At the r²SCAN+rVV10 level, orthorhombic Ga<sub>5</sub>As<sub>3</sub>Te<sub>3</sub> (Pmm2, #25) shows a total magnetic moment per atom of 0.00 μB per atom.
According to DFT (r2SCAN), monoclinic CrSb<sub>2</sub>S<sub>4</sub>Br (C2/m, #12) has a total magnetic moment per atom of 0.00 μB per atom.
At the r²SCAN+rVV10 level, tetragonal Pb<sub>3</sub>Ge (P-4m2, #115) shows a total magnetic moment per atom of 0.00 μB per atom.
At the r²SCAN+rVV10 level, orthorhombic MgCd<sub>2</sub>ZnO<sub>4</sub> (Imma, #74) shows a total magnetic moment per atom of 0.00 μB per atom.
According to rev-vdW-DF2, monoclinic Ga<sub>7</sub>BSe<sub>20</sub> (Cm, #8) has a total magnetic moment per atom of 0.00 μB per atom.
According to r²SCAN+D4, Sb2TeSe2 (R-3m) has a total magnetic moment per atom of 0.00 μB per atom.
At the hybrid DFT (HSE06) level, Ba2CoSi2O7 (P-421m) shows a total magnetic moment per atom of 0.00 μB per atom.
At the r²SCAN+rVV10 level, rhombohedral AlS (R3m, #160) shows a total magnetic moment per atom of 0.00 μB per atom.
According to r²SCAN+rVV10, Be2GeSiN4 (I-4) has a total magnetic moment per atom of 0.00 μB per atom.
According to DFT (r2SCAN), hexagonal Ca<sub>2</sub>Rh<sub>12</sub>Si<sub>7</sub> (P-6, #174) has a total magnetic moment per atom of 0.00 μB per atom.
According to r²SCAN+rVV10, rhombohedral Y<sub>2</sub>MoRu<sub>3</sub> (R-3m, #166) (remark: the magnetic order is undecided) has a total magnetic moment per atom of 0.12 μB per atom.
At the DFT (r2SCAN) level, CaAg (Cmcm) shows a total magnetic moment per atom of 0.00 μB per atom.
At the DFT (r2SCAN) level, orthorhombic Y<sub>16</sub>Si<sub>31</sub>P (Fmm2, #42) shows a total magnetic moment per atom of 0.00 μB per atom.
At the r²SCAN+rVV10 level, orthorhombic La<sub>3</sub>Ni<sub>4</sub>P<sub>4</sub> (Immm, #71) shows a total magnetic moment per atom of 0.00 μB per atom.
At the r²SCAN+U level, monoclinic LiY<sub>5</sub>Mo<sub>2</sub>O<sub>12</sub> (Cm, #8) shows a total magnetic moment per atom of 0.00 μB per atom.
At the HSEsol level, hexagonal InAlO<sub>3</sub> (P6<sub>3</sub>/mmc, #194) shows a total magnetic moment per atom of 0.00 μB per atom.
At the r²SCAN+rVV10 level, InGe6Te8 (R-3) shows a total magnetic moment per atom of 0.00 μB per atom.
At the r²SCAN+U level, monoclinic V<sub>4</sub>Mo<sub>2</sub>O<sub>13</sub> (C2/m, #12) shows a total magnetic moment per atom of 0.32 μB per atom.
At the r²SCAN+rVV10 level, InCrO3 (R3c) (remark: the magnetic order is undecided) shows a total magnetic moment per atom of 0.60 μB per atom.
According to r²SCAN+rVV10, Ca5Sb2Te2 (C2/m) has a total magnetic moment per atom of 0.00 μB per atom.
According to r²SCAN+U, monoclinic Ca<sub>8</sub>CdZnFe<sub>6</sub>Si<sub>16</sub>O<sub>48</sub> (C2, #5) (remark: the magnetic order is undecided) has a total magnetic moment per atom of 0.10 μB per atom.
At the DFT (r2SCAN) level, trigonal Rb<sub>2</sub>PtC<sub>2</sub> (P-3m1, #164) shows a total magnetic moment per atom of 0.00 μB per atom.
At the DFT (r2SCAN) level, Gd2MgCo2 (Cmmm) shows a total magnetic moment per atom of 2.58 μB per atom.
At the r²SCAN+rVV10 level, PbDy2Te4 (#62) (remark: 4f moments left out) shows a total magnetic moment per atom of 0.00 μB per atom.
At the r²SCAN+rVV10 level, rhombohedral LaGdN<sub>2</sub> (R-3m, #166) (remark: the magnetic order is undecided) shows a total magnetic moment per atom of 1.75 μB per atom.
According to DFT (r2SCAN), monoclinic MgAg<sub>6</sub>Al<sub>3</sub> (P2<sub>1</sub>/m, #11) has a total magnetic moment per atom of 0.00 μB per atom.
According to DFT (r2SCAN), triclinic Mg<sub>8</sub>Hg<sub>3</sub>MoS<sub>12</sub> (P1, #1) has a total magnetic moment per atom of 0.00 μB per atom.
At the r²SCAN+rVV10 level, SrAlSiH (P3m1) shows a total magnetic moment per atom of 0.00 μB per atom.
At the DFT (r2SCAN) level, Mn3RuAl4 (Pmma) shows a total magnetic moment per atom of 0.00 μB per atom.
At the r²SCAN+rVV10 level, orthorhombic LiGeON (Pca2<sub>1</sub>, #29) shows a total magnetic moment per atom of 0.00 μB per atom.
At the r²SCANh level, triclinic LuY<sub>17</sub>Ir<sub>6</sub>O<sub>36</sub> (P1, #1) shows a total magnetic moment per atom of 0.00 μB per atom.
At the HSE06+D3 level, hexagonal CdSe shows a total magnetic moment per atom of 0.00 μB per atom.